Computed values

Within rVV10, the neutral magnesium vacancy in MgGe2I6 (P-1, #2) (36 atoms per supercell, pure elements as reference) is found to have a ΔEf of 3.99 eV.
Within GGA-PBEsol, the neutral cadmium vacancy (site 5 of 6) in Cd6ZnTe7 (R3m, #160) (42 atoms per supercell, pure elements as reference) is found to have a ΔEf of 2.39 eV.
Within GGA-PBEsol, the neutral zinc vacancy (site 2 of 2) in Mg3Cd3Zn2S8 (P-4, #81) (32 atoms per supercell, pure elements as reference) (remark: doubtful) is found to have a ΔEf of 4.67 eV.
The neutral hydrogen interstitial in Ti3Hf2C2N3 (R-3m, #166) (40 atoms per supercell, pure elements as reference) was studied in r2SCAN+SOC (remark: doubtful: it includes the strain energy of another functional's geometry), where its ΔEf equals 1.64 eV.
Within HSE, a neutral niobium-on-copper antisite in NbIrCu4 (F-43m, #216) (24 atoms per supercell, pure elements as reference) (remark: doubtful: it includes the strain energy of another functional's geometry) is found to have a ΔEf of 1.96 eV.
Within r²SCAN, the neutral platinum vacancy (site 1 of 4) in Pt9Zn2In (P4/mmm, #123) (24 atoms per supercell, pure elements as reference) is found to have a ΔEf of 1.11 eV.
Within HSE06+D3(BJ), a neutral tantalum-on-tin antisite (site 1 of 2) in TaSn3S8 (P-3m1, #164) (36 atoms per supercell, pure elements as reference) (remark: doubtful: it includes the strain energy of another functional's geometry) is found to have a ΔEf of -1.25 eV.
Within r2SCAN+D3(BJ), the neutral indium vacancy (site 2 of 4) in In4Ga4SSe7 (Cm, #8) (48 atoms per supercell, pure elements as reference) is found to have a ΔEf of 2.55 eV.
Within HSE, a neutral germanium-on-silicon antisite in Ba2CuGeSi2 (Fmmm, #69) (24 atoms per supercell, pure elements as reference) (remark: doubtful: it includes the strain energy of another functional's geometry) is found to have a ΔEf of -0.19 eV.
A neutral boron-on-gallium antisite in Mo2GaB (P63/mmc, #194) (32 atoms per supercell, pure elements as reference) was studied in PET-OMat-S (machine-learned potential), where its ΔEf equals 1.83 eV.
Within r²SCAN, a neutral Zn-on-Hf antisite in Hf2VZn (P4/mmm) (32-atom cell, from the pure elements) (remark: doubtful: the cells may be in different spin or electronic states, so their differences needn't come from the stated change) is found to have a ΔEf of -2.18 eV.
Within GGA-PBEsol, a neutral selenium self-interstitial in Na2CdSiSe4 (I-42m, #121) (32 atoms per supercell, pure elements as reference) is found to have a ΔEf of 1.33 eV.
The neutral cadmium vacancy in CdGa2SiO6 (P-3m1, #164) (40 atoms per supercell, pure elements as reference) was studied in optB88-vdW (remark: doubtful: it includes the strain energy of another functional's geometry), where its ΔEf equals 3.92 eV.
The neutral antimony vacancy in LaIrSb (P31m, #157) (27 atoms per supercell, pure elements as reference) was studied in HSE (remark: doubtful: it includes the strain energy of another functional's geometry), where its ΔEf equals 1.53 eV.
Within r2SCAN+SOC, a neutral Sb interstitial in In3AlP2Sb2 (Fmm2) (32-atom cell, from the pure elements) (remark: doubtful: it includes the strain energy of another functional's geometry) is found to have a ΔEf of 3.09 eV.
Within r2SCAN+D3(BJ)-ATM, a neutral zirconium self-interstitial in ordered Zr0.2Ti0.8S2 (P-3m1, #164) (45 atoms per supercell, pure elements as reference) (remark: doubtful: the cell, or its vacuum, may be too small for this result) is found to have a ΔEf of -3.19 eV.
Within SG4, a neutral gold-on-palladium antisite (site 3 of 3) in Pd5Au (C2/m, #12) (Au-rich case, periodic cell with 36 atoms) (remark: doubtful: it includes the strain energy of another functional's geometry) is found to have a ΔEf of -0.21 eV.
Within SCAN+rVV10, the neutral hydrogen interstitial in La2Ir (P-3m1, #164) (La-rich case, periodic cell with 27 atoms) (remark: doubtful: it includes the strain energy of another functional's geometry) is found to have a ΔEf of -0.63 eV.
A neutral gallium-on-aluminum antisite in Mg3GaAlN4 (Cc, #9) (36 atoms per supercell, pure elements as reference) was studied in r2SCAN+rVV10 (remark: doubtful: it includes the strain energy of another functional's geometry), where its ΔEf equals 2.06 eV.
A neutral chromium-on-aluminum antisite (next to 11 Al and 1 Cr) in CrAl8 (I4/mmm, #139) (Cr-rich case, periodic cell with 27 atoms) was studied in HSE (remark: doubtful: it includes the strain energy of another functional's geometry), where its ΔEf equals -0.15 eV.
Within r2SCAN+rVV10, the neutral carbon interstitial in ZrCr6Ge6 (P6/mmm, #191) (39 atoms per supercell, pure elements as reference) is found to have a ΔEf of 2.65 eV.
Within SevenNet-0 (machine-learned potential), a neutral Mg vacancy in RbMgCl3 (P63/mmc) (40-atom cell, from the pure elements) is found to have a ΔEf of 6.07 eV.
Within r2SCAN+D3(BJ), the neutral sulfur vacancy (site 3 of 3) in WMoS3Se (Imm2, #44) (24 atoms per supercell, pure elements as reference) is found to have a ΔEf of 3.51 eV.
Within SevenNet-0 (machine-learned potential), a neutral aluminum-on-gallium antisite in YPt4GaAl2 (R-3m, #166) (32 atoms per supercell, pure elements as reference) is found to have a ΔEf of -0.98 eV.
The neutral rhodium vacancy (site 1 of 3) in Sr2Rh4GeSb3 (P-4m2, #115) (30 atoms per supercell, pure elements as reference) was studied in HSE (remark: doubtful: it includes the strain energy of another functional's geometry), where its ΔEf equals 1.39 eV.
Within MACE-MPA-0 (machine-learned potential), the neutral uranium vacancy in U4Re7Si6 (Im-3m, #229) (34 atoms per supercell, pure elements as reference) is found to have a ΔEf of 4.14 eV.
A neutral indium-on-magnesium antisite in Mg3Rh2NiIn3 (P-62m, #189) (27 atoms per supercell, pure elements as reference) was studied in r²SCAN, where its ΔEf equals 0.24 eV.
The neutral vanadium vacancy in VMo7 (R-3m, #166) (V-rich case, periodic cell with 32 atoms) was studied in r²SCAN, where its ΔEf equals 3.77 eV.
Within r²SCAN, a neutral Sn-on-Ag antisite (site 1 of 2) in Ag6InSn (P-6m2) (24-atom cell, from the pure elements) (remark: doubtful) is found to have a ΔEf of 0.77 eV.
Within r²SCAN, a neutral palladium-on-indium antisite in SrPd4In (F-43m, #216) (24 atoms per supercell, pure elements as reference) is found to have a ΔEf of 1.29 eV.
A neutral In interstitial in InGa3Se4Te2 (Cm) (30-atom cell, from the pure elements) was studied in PET-MAD-S 1.6 (machine-learned potential), where its ΔEf equals 1.23 eV.
A neutral Te vacancy (site 1 of 4) in MgCd6Se3Te4 (R3m) (42-atom cell, from the pure elements) was studied in GGA-PBEsol, where its ΔEf equals 2.42 eV.